First-principles data

According to transition-state theory on rev-vdW-DF2//r2SCAN+rVV10, the reaction Ta(NtBu)(NMe2)3 → Ta(NtBu)(NMe2)2* + NMe2* (Ta(NtBu)(NMe2)3 = (tert-butylimido)tris(dimethylamido)tantalum) at a full inhibitor layer of butanethiol (bound by BuSH → C4H9S* + ½ H2; 6.1 per nm²) on clean W(110) (surface cell area 1.48 nm², p = 10 Pa) (remark: not checked against measurements; from a constrained structure, not a true saddle; with estimated vibrations) has a log10 of the rate constant of the reaction from the adsorbed state in s⁻¹ (250 °C) of -78.2. According to transition-state theory on rev-vdW-DF2//r2SCAN+rVV10, the reaction O-[C6H15Si]* + Hf(NMe2)4 → O-Hf(NMe2)3* + [C6H15Si]NMe2 (Hf(NMe2)4 = tetrakis(dimethylamido)hafnium) at a full inhibitor layer of butyl(dimethylamino)dimethylsilane (bound by SiMe2(nBu)(NMe2) + H* → SiC6H15* + C2H7N; 2.5 per nm²), less one molecule per cell, on non-crystalline HfO₂ with 6.7 surface OH groups per square nanometer (surface cell area 1.19 nm², p = 10 Pa) (remark: not checked against measurements; from a constrained structure, not a true saddle; one patch of a glass that a learned potential made; with estimated vibrations) has a log10 of the rate constant of the reaction from the adsorbed state in s⁻¹ (250 °C) of -4.9. At the transition-state theory on rev-vdW-DF2//r2SCAN+rVV10 level, the reaction O-[C3H9Si]* + TiBr4 → O-TiBr3* + [C3H9Si]Br at a full inhibitor layer of (dimethylamino)trimethylsilane (bound by SiMe3(NMe2) + H* → SiC3H9* + C2H7N; 2.8 per nm²), less one molecule per cell, on amorphous SiO2 with 4.1 OH per nm² (1.45 nm² cell, gas at 10 Pa) (remark: not checked against measurements; one patch of a glass that a learned potential made; the slab has a lower form; with estimated vibrations) shows a log10 of the rate constant of the reaction from the adsorbed state in s⁻¹ (400 °C) of -2.5.